Formula	Space group	System	Method	Theoretical band-gap energy [eV]
AcScTeO6	P312, #149	under uniaxial strain of +2% in the [0001] direction, other dimensions fixed	r2SCANh	4.61